DFT results

MoO2Br + GeH3Br abstraction channel of the gas-phase MoO2Br2 + GeH3 reaction | PW6B95-D3(BJ)//ωB97X-D3(BJ) (remark: the same calculation in ωB97M-V missed its lab check on transition metals' reaction enthalpies) | H(products) − H(reactants) at 298 K -1.5 kJ/mol
amorphous In-Ga-O with In:Ga = 3:1, In atom (with a share of the trapped electrons; neighbours O at 2.14, 2.22, 2.24, 2.24 and 2.26 Å; nearest metal Ga at 3.15 Å; 1.98 Å from the defect) at an O vacancy (charge 0; the missing O was bonded to 3 In and 1 Ga; nearest metals Ga at 1.6 Å, In at 2.0 Å, In at 2.3 Å, In at 2.7 Å and Ga at 3.4 Å) | HSE06 on r2SCAN geometries (remark: such values missed their lab check, which had only other elements; a learned potential made the glass; it may ionize in a larger cell; the sign means little, as η is near 1) | C_Q(¹¹⁵In) -99 MHz | EFG asymmetry parameter η 0.97
a single Y adatom on Rh(111) | DFT (PBEsol) | nearest Rh neighbor distance in the transition-state geometry of the most favorable hop 2.51 Å | adatom z coordinate at the saddle point of the easiest hop, with the clean surface's topmost atom at z = 0 2.08 Å | Bader charge at the transition state of the lowest-barrier hop 1.40 e | absolute value of the Hirshfeld-projected spin moment on the adatom, easiest-hop TS 0.00 μ_B
polar orthorhombic (Pca21) Hf0.5Zr0.5O2 with Lu on 6.25% of the cation sites and compensating vacancies on 1.56% of the O sites, clamped to the polar phase's (111) plane at 0% biaxial strain, in its own lowest orientation, one quasi-random Hf15Zr15Lu2O63 cell | r2SCAN+rVV10 | effective coordination number around O 3.4 | mean bond distance of O to its bonded neighbours 2.139 Å
zinc-blende InP (space group F-43m), Ru on In's site, net spin 0 μB at charge +1 and 1 μB at charge 0 | DD-r2SCAN | (+/0) defect level above the top of the valence band 0.87 eV | (+/0) defect level below the bottom of the conduction band 0.61 eV
2H-MoTe2:Ru (P63/mmc, [Ru] = 5.4×10²⁰ cm⁻³, 4.17% of Mo sites), bulk vdW solid, neutral dopant array, undoped-host lattice parameters from r2SCAN+rVV10, site point group mm2, SOC off | TASK on r2SCAN+rVV10 geometries (remark: not checked against measurements; another form is close in energy, and other methods may prefer it; one dopant per cell can't show mixed charge states) | number of free carriers each dopant contributes to the host bands 0.00
tungsten (W) (space group #223), A15 crystal, stretched in the [110] direction, cell otherwise free to relax | RPBE | Cauchy stress at 15% tensile strain 30.3 GPa
beta-Si3N4 (space group P63/m), Pd on Si's site, charge -3, spin 1/2, about C1 symmetry, nucleus: N with 3 Si at 1.72 to 1.80 Å, 3.03 Å from the atom with the most spin | hybrid DFT (HSE06) | ¹⁴N isotropic hyperfine coupling constant 4.42 MHz | dipolar hyperfine coupling T of ¹⁴N (A∥ = A_iso + 2T) 0.47 MHz | e²Qq/h (¹⁴N) -2.23 MHz | EFG asymmetry parameter η 0.13 | net unpaired spin inside the atomic Voronoi polyhedron 0.009 electrons | integrated s spin density inside the atomic PAW sphere 0.001 electrons
glassy GeSe2, reaction Ge-Se + HCl → Ge-Cl + H-Se of one molecule with one Ge-Se bond, at a typical Ge–Se–Ge linkage of 80°, breaking bond 2.38 Å, target Ge bonded to 4 Se, leaving Se to 2 Ge | PBE0-D3(BJ) on r2SCAN+rVV10 geometries (remark: the same calculation in r2SCAN+rVV10 missed its lab check on reaction energies; a learned potential made the glass) | Δ_rE relative to the infinitely separated molecule and glass, negative if exoergic 0.19 eV
glassy TeO2, reaction Te-O + NH3 → Te-NH2 + H-O of one molecule with one Te-O bond, at a typical Te–O–Te linkage of 123°, breaking bond 2.03 Å, target Te bonded to 4 O, leaving O to 2 Te | PBE0-D3(BJ) on r2SCAN+rVV10 geometries (remark: barely checked against measurements; a learned potential made the glass; probably about 0.2 eV too low, to judge by coupled cluster on molecules; the attacked bond doesn't fully break) | saddle-point energy (isolated molecule + pristine glass taken as zero) 1.99 eV
amorphous In-Ga-O with In:Ga = 2:1, O atom (bonded to 2 In and 1 Ga; 3.55 Å from the defect) at an O vacancy holding one H (charge +1; as H on metal; the missing O was bonded to 2 In and 1 Ga; nearest metals Ga at 2.0 Å, In at 2.1 Å, In at 2.2 Å, In at 3.4 Å and In at 3.6 Å) | LAK on r2SCAN geometries (remark: such values missed their lab check; a learned potential made the glass; includes a lasting rearrangement of the glass) | ¹⁷O quadrupole coupling C_Q (eQV_zz/h) 4.37 MHz
the reaction Ti(CH3CH(CH3)O)* + H* → Ti* + CH3CH(CH3)OH* on Si/Ti-terminated C54-TiSi2(131) (axes a < b < c) | rev-vdW-DF2 (remark: the saddle is only one stage's, and another may be higher; DFT didn't follow the whole path) | TS Ti···O distance (bond cleavage) 3.15 Å | TS O···H distance (bond formation) 0.98 Å | rigid-slab imaginary frequency at the first-order saddle point, given as a positive number 77 1/cm | q_Bader(ads) at the TS 0.90 e | zero-point energy correction to the forward activation energy 0.12 eV
protolytic ligand substitution of InCl3(g) with CH3CH(CH3)OH(g) that produces In(CH3CH(CH3)O)Cl2(g) and releases HCl(g) | collision-limit rate theory on ωB97M-V//ωB97X-D3(BJ) (remark: this method missed its lab check on rates; no saddle was found, and the real rate may be far lower) | log10 of the upper-bound bimolecular rate constant in cm³/(molecule·s) at 100 °C (high-pressure limit) -21.1 | log10 of the upper-bound bimolecular rate constant in cm³/(molecule·s) at 200 °C (high-pressure limit) -18.9 | log10 of the upper-bound bimolecular rate constant in cm³/(molecule·s) at 300 °C (high-pressure limit) -17.5 | log10 of the upper-bound bimolecular rate constant in cm³/(molecule·s) at 400 °C (high-pressure limit) -16.5
the gas-phase protolysis HfI4 + HCOOH → Hf(HCOO)I3 + HI | ωB97M-V//ωB97X-D3(BJ) (remark: this method missed its lab check on transition metals' reaction enthalpies) | H(products) − H(reactants) at 298 K -18.9 kJ/mol | Gibbs free energy of the products relative to the reactants at 100 °C and 1 bar -18.4 kJ/mol | Gibbs free energy of the products relative to the reactants at 200 °C and 1 bar -18.5 kJ/mol | Gibbs free energy of the products relative to the reactants at 300 °C and 1 bar -18.7 kJ/mol | Gibbs free energy of the products relative to the reactants at 400 °C and 1 bar -19.1 kJ/mol
Si(100)-(2×1), with one H on each dimer atom, band of the bend of CH bonded to two C (mixed with the skeletal bend at C bonded to two C and Si; the 8th highest in wavenumber of 9 such; one mode per cell) at the reacting site after the step Si-H* + SiPh(OMe)3 → Si-SiPh(OMe)2* + MeOH, 1.2 nm² cell | DFT (PBEsol) (remark: the product may have lower forms) | wave number (harmonic) 728 1/cm
wurtzite aluminum nitride, substitutional Zr on the Al site, charge 0, spin 1/2, about Cs symmetry, nucleus: Al with 4 N at 1.85 to 1.90 Å, 3.2 Å from the atom with the most spin, mean of 2 alike | PBEsol on HSE06 geometries (remark: the isotropic part lacks core polarization) | ²⁷Al isotropic hyperfine coupling constant 19.1 MHz | ²⁷Al anisotropic hyperfine constant b (A∥ = a + 2b) 1.29 MHz
amorphous In-Ga-O with In:Ga = 1:2, O atom (bonded to 3 Ga; 2.48 Å from the defect) at interstitial H (charge -1; as H on metal; nearest metals Ga at 1.6 Å, Ga at 2.0 Å, Ga at 2.9 Å, Ga at 3.0 Å and In at 3.1 Å) | LAK on r2SCAN geometries (remark: such values missed their lab check; a learned potential made the glass; usually not the lowest form at this charge) | ¹⁷O quadrupole coupling C_Q (eQV_zz/h) 5.74 MHz
AlAs (space group F-43m), recoiling Al atom, bonded to 4 As, 144-atom cell at 0 K, kicked along [-1 -0.72 0.65], 11° from pointing at a bonded neighbour, on a line that passes 0.5 Å from the As atom 2.4 Å ahead, one trajectory after a recoil of 22.6 eV | HSE06 on r2SCAN geometries (remark: not checked against measurements) | maximum potential energy along the trajectory relative to the perfect crystal 18.85 eV
ordered In0.75Al0.25As (space group #215), substitutional Rh on the In site, ordered phase of the alloy | DD-RSH-CAM | minimum Rh–As interatomic distance in charge state -1 2.47 Å | off-center displacement of Rh (charge state -1) 0.01 Å
MgZnO2 in space group Pmc2₁ doped to 2.6×10²¹ cm⁻³ with Ce on the Mg sublattice (12.5% of sites), ordered alloy phase, periodic dopants in the neutral charge state, undoped r2SCAN lattice vectors, spin-orbit effects omitted | HSE06 on r2SCAN geometries (remark: this method missed its lab check) | electron optical effective mass 0.584 m0 | unscreened plasma frequency 2.50 eV
Ge-doped BP (F-43m, 6.7×10²⁰ cm⁻³, 1.56% of P sites substituted), periodic dopants in charge state q = 0, undoped lattice parameters from r2SCAN, w/o SOC | LAK on r2SCAN geometries (remark: the same calculation in HSE06 missed its lab check) | calculated bandgap shift of the undoped host with the same number of holes and a uniform compensating background 0.010 eV | optical effective mass m*_opt of the dopant-free host with as many holes and a uniform neutralizing background 0.399 m0 | bare plasma frequency ω_p of the pristine host at equal hole density in a uniform neutralising background 1.52 eV
clean Mo(110), C atom (bonded to O and 3 C; C-O 1.44 Å, C-C 1.53 Å; one of 3 alike) of intact adsorbed Hf(OtBu)4, adsorbate coverage of 0.65 per nm² | PBEsol ΔSCF on r2SCAN+rVV10 geometries (remark: not checked against measurements) | core-level C 1s binding-energy shift (relative to C bonded to O and 3 C in gaseous Hf(OtBu)4, after adding the adsorbate-free surface's work function) -0.28 eV
amorphous Ga-Zn-O with Ga:Zn = 5:1, Ga atom (bonded to 4 O; 2.92 Å from the defect) at an O vacancy holding two H (charge 0; as two H on metals; the missing O was bonded to 3 Ga; nearest metals Ga at 1.7 Å, Ga at 1.9 Å, Ga at 2.0 Å, Ga at 3.2 Å and Zn at 3.2 Å) | LAK on r2SCAN geometries (remark: such values missed their lab check; a learned potential made the glass; includes a lasting rearrangement of the glass) | gallium-71 quadrupolar coupling C_Q 26.7 MHz
pristine (110) surface of rutile TiO2, ordered monolayer of the carboxylic acid C7H5F9O2 (R-COOH → RCOO* + H*, R = 1H,1H,2H,2H-perfluorohexyl, H* on a surface anion) | optB88-vdW on rev-vdW-DF2 geometries (remark: not checked against measurements; sensitive to the slab's thickness; a small difference, which magnifies errors) | differential reaction energy per molecule from 2.09 to 2.61 molecules/nm² (negative = favorable) -2.5 eV
WC (space group P-6m2), interstitial Br, another low site, Br takes a site of C and pushes that atom out, Br next to 6 W and 9 C, host C displaced off the lattice sites, 0.07 Å from the nearest ideal C site | DFT (r2SCAN) (remark: rough, from a coarse k-mesh) | relaxation volume 21.0 Å^3
tetragonal (P42/nmc) ZrO2 with Mg on 3.12% of the cation sites, compensating vacancies on 1.56% of the O sites and uncompensated vacancies on 3.12% of the O sites, stress-free, one quasi-random Zr31MgO61 cell | DFT (LDA) (remark: not checked against measurements) | smallest of the three pseudocubic lattice parameters 5.024 Å | median of the three pseudocubic lattice parameters 5.024 Å | longest pseudocubic axis 5.093 Å
cleavage of the Zn–O bond of the Zn(OH)(H2O)2–OZn(OH)(H2O)2 cluster by H3PO4 in aqueous solution (model of In, Ga, Zn or Sn oxide, e.g. IGZO or ITO), 1 M etchant, 3 more waters treated explicitly, bond from the metal to the incoming group forms first | ωB97M-V/C-PCM//B3LYP-D4 (remark: this method missed its lab check; the change with temperature is unreliable; the metal has fewer neighbors than in many solids, so may react far more easily than its film; the metal may hold too few waters; ωB97M-V's barriers on metals are below measured ones; forms with a further bridge, which can be much lower, were left out) | log10 of the reaction rate per bond in 1/s from the Eyring equation at 80 °C with 1 M etchant 8.4 | log10 of the reaction rate per bond in 1/s from the Eyring equation at 160 °C with 1 M etchant 9.3
hydrogen interstitial (H_i) in amorphous Ga-Sn oxide with Ga:Sn = 1:1, site-averaged value | HSE06 (relaxed in HSE06) (remark: a learned potential made the glass; not checked against measurements; leaves out levels buried in the valence band, so may be too shallow; some of its traps are shallow in r2SCAN, and may ionise in a larger cell) | KS defect level (filled) relative to CBM, q = -1, hydroxyl configuration beside two trapped electrons -1.07 eV
Mo/o-ZrO2/Mo stack in short circuit ((001)-oriented Pca2_1 film, (110)-oriented metal), film thickness 10 cation planes, BCC Mo electrodes strained to the film, sharp interfaces, single domain, cubic fluorite reference for P | PBEsol on r2SCAN+rVV10 geometries (remark: the same calculation in HSE06 missed its lab check) | Φ_n (P pointing away from the interface) 1.20 eV | Φ_n (P pointing toward the interface) 1.17 eV | hole barrier height for polarization directed away from the interface 2.64 eV | Schottky barrier for holes Φ_Bp (P toward the contact) 2.67 eV
Al7BN8 (space group Cm), Cr on B's site, an ordered alloy | r2SCAN with HSE06 band edges (remark: the carriers may be the host's own; a charge may not be stable; this method missed its lab check) | lowest charge state that is stable -2 e
zinc-blende GaSb (space group F-43m), vacancy of Ga next to interstitial H, charge -2, C3v symmetry, local vibrational mode: the highest of 2, mainly a stretch of Sb-H | DFT (r2SCAN) | H→D isotope shift of the defect's harmonic vibrational frequency -554.6 1/cm | harmonic H/D frequency ratio with the defect's H replaced by D 1.408
amorphous In-Zn-O with In:Zn = 1:5, O atom (of a hydroxyl; neighbours Zn at 1.98 Å (which has 4 O), Zn at 2.01 Å (4 O), Zn at 2.07 Å (4 O); H at 0.982 Å; 0.98 Å from the defect) at two interstitial H from a split H2 (charge 0; as one H on metal and a hydroxyl; the metals nearest to either H are Zn at 1.7 Å, Zn at 1.7 Å, Zn at 2.3 Å, Zn at 2.4 Å and Zn at 2.6 Å) | DFT (r2SCAN) (remark: such values missed their lab check; a learned potential made the glass) | ¹⁷O quadrupole coupling C_Q (eQV_zz/h) -5.19 MHz | EFG asymmetry parameter η 0.62